Simulation summary

crystal	space group	experiment	method	remark	result
ErSc3O6	Ibca	-	PBEsol	-	ΔE_f -3.65 eV/atom
Ta2ReB2	P4/mbm	-	r²SCAN	-	computed band gap 0.00 eV
Rh3InPb2	P6/mmm	-	r2SCAN+rVV10	-	ΔE_f -0.21 eV/atom
Dy3GaO6	Cmc21	-	HSE06	4f levels left out	computed minimum direct energy gap 5.47 eV
LuScS2	I41/amd	-	anisotropic Eliashberg theory in PBEsol	-	superconducting critical temperature T_c (anisotropic Migdal–Eliashberg) 6.9 K
In3Se4	R-3m	-	r2SCAN+rVV10	-	solar absorptance of a flat surface 62 %; LSPR quality factor −ε′/ε″ (λ = 633 nm) 0.00; reflectivity R(λ = 633 nm) 25 %
alpha-NaAlO2	R-3m	density = 3.61 g/cm³ (α-NaFeO2 type, high-pressure form, synthesised at 110 kbar and 900 C)	r2SCAN+rVV10	-	mass density 3.65 g/cm^3; E_hull (compound itself excluded from the hull) 5 meV per atom; cohesive energy (E_coh) 5.48 eV/atom
ZrOs2	Fd-3m	-	LDA	-	TDDFT absorption depth at 30.4 nm 11.4 nm; TDDFT absorption depth at 58.4 nm 6.5 nm; TD-DFT reflectivity R at λ = 30.4 nm 2.32 %; TD-DFT reflectivity R at λ = 58.4 nm 27.3 %
BaHf3S6	C2/m	-	PBEsol	-	ΔE_f -1.79 eV/atom
NaLiCl2	Pmc21	-	r2SCAN+rVV10	-	ΔE_f -2.06 eV/atom
Rb2AgNbSe4	Fddd	-	the Bethe-Salpeter equation (on r2SCAN's bands)	-	first bright exciton's total oscillator strength 0.11 per nm³; ΔE_ST 176.3 meV; f_osc (first bright exciton, optimal polarization) 0.3 per nm³; BSE binding energy of the lowest singlet exciton 0.794 eV; energy separation from S_1 to the first bright excitonic state 269 meV; energy spacing from the lowest singlet exciton (S_1) to the first nondark one 105 meV
rubidium pyroselenite	P1	-	r²SCAN	-	mass density 3.57 g/cm^3; E_hull (compound itself excluded from the hull) -10 meV per atom; cohesive energy (E_coh) 3.64 eV/atom